DFT results

r2SCAN+rVV10 gives a vacuum-separated Hf$_{0.5}$Zr$_{0.5}$O$_{2}$ (100) slab containing 8 cation planes and constructed from the tetragonal structure (space group P42/nmc) (Miller indices referred to a 3.6 × 3.6 × 5.2 Å cell, alternating Hf and Zr planes, 3 H$_{2}$O adsorbed per 37 Å² cell on each surface) (remark: not checked against measurements; it may have no barrier to the lower form; only metastable) an E − E$_{ref}$ (ref.: bulk monoclinic P21/c with isolated H$_{2}$O at 0 K) of 47.8 meV per cation and a ΔE above the lowest-energy configuration found for the same film of 14 meV per cation.